According to r2SCAN+rVV10, 2,4-dimethyl-1,3-pentadiene adsorbed on bare Cu(111) (coverage 1.14 per nm², intact) (remark: this method missed its lab check) has an adsorption energy (negative if bound) of -1.11 eV.
At the RPBE-D3//r2SCAN+rVV10 level, PH3 adsorbed on bare β-Si3N4(0001) (coverage 0.67 per nm², intact) (remark: not checked against measurements; the surface is metastable, as it has a lower form; at best metastable, as a reacted form is lower in r2SCAN+rVV10) shows an adsorption energy (negative if bound) of -1.64 eV.
At the RPBE//rev-vdW-DF2 level, C2H6 adsorbed on Pt(111) (remark: the same calculation in rev-vdW-DF2 missed its lab check) shows an adsorption energy (negative if bound) of 0.20 eV and a formation energy (against CH4(g) and H2(g)) of 1.03 eV.
According to rev-vdW-DF2//r2SCAN+rVV10, WF6 adsorbed at the bare (-111) face of monoclinic HfO2 (coverage 0.76 per nm², intact) (remark: not checked against measurements; at best metastable, as a reacted form is lower in r2SCAN+rVV10) has an adsorption energy (negative if bound) of -2.11 eV.
At the r2SCAN+rVV10//rev-vdW-DF2 level, adsorbed CH2CCHCCH on Al/Ni-terminated NiAl(110) (remark: the same calculation in rev-vdW-DF2 missed its lab check) shows an adsorption energy (negative if bound) of -3.47 eV and a formation energy (against CH4(g) and H2(g)) of 6.87 eV.
According to rev-vdW-DF2//r2SCAN+rVV10, CO adsorbed on Si-CH3-terminated a-SiO2 (4.1 Si-CH3 nm⁻²) (coverage 0.69 per nm², intact) (remark: not checked against measurements; one small patch, and a learned potential made the glass) has an adsorption energy (negative if bound) of -0.20 eV.
At the optB88-vdW//rev-vdW-DF2 level, MoF4/β-Mo2N(001) (mixed Mo/N termination) (remark: the same calculation in rev-vdW-DF2 missed its lab check) shows an adsorption energy (negative if bound) of -5.39 eV and a formation energy (against Mo(s), HF(g) and H2(g)) of -5.41 eV.
According to r2SCAN+rVV10//rev-vdW-DF2, the SiH3OCH(CH2N(CH3)2)(CH3) adsorbate on Si-terminated NiSi2(111) (remark: the same calculation in rev-vdW-DF2 missed its lab check; some starts fell apart, so it may be short-lived) has an adsorption energy (negative if bound) of -1.00 eV and a formation energy (against CH4(g), NH3(g), H2O(g), SiH4(g) and H2(g)) of 3.37 eV.